HSE predicts that Ti2RuZn (space group P4/mmm) (-2% uniaxial strain along [001]) has a lowest Γ-point phonon frequency excluding acoustic modes (imaginary reported as negative) of 162.1 cm^-1.

MACE-MPA-0 (machine-learned potential) gives NbIr2Pt (space group P4/mmm) a largest normal-mode wavenumber at the simulation cell's Brillouin-zone center of 191.5 cm^-1 and an enthalpy of mixing ΔH_mix from the Pm-3m end members NbIr3 and NbPt3 of -7.247 meV per atom.

rev-vdW-DF2 predicts that BaAl2Se2Te2 (space group #66) (+2% strain applied along the [100] axis) has a calculated bandgap of 2.00 eV.

HSE predicts that cubic Ca2Sn (space group Fm-3m) (+2% uniaxial strain along [001]) has a calculated bandgap of 0.99 eV. In experiments on unstrained Ca2Sn (Pnma), the band gap is 0.9 eV (298 K, from conductivity slope or optical absorption edge, not stated which).